First-principles data

Crystal	Symmetry	Case	Theory	Result
In4P2AsSb	Pmm2	-	GGA-PBE	lattice constant a 4.371 Å; lattice constant b 4.371 Å; lattice constant c 12.37 Å; density 5.042 g/cm³; mean distance to the nearest neighbour 2.655 Å
Bi2RuFeO6	R3	+2% (0001) biaxial strain	PET-OMat-S (machine-learned potential)	energy relative to the unstrained cell 6.844 meV/atom; mean in-plane stress, positive in tension 4.129 GPa
Sc2TaVO8	I-4	-1% (001) biaxial strain	MACE-MPA-0 (machine-learned potential)	volume 11.1 Å³/atom
Zn2PCl	P3m1	-2.4% (0001) biaxial strain	PBE+D3(BJ)	volume 21.3 Å³/atom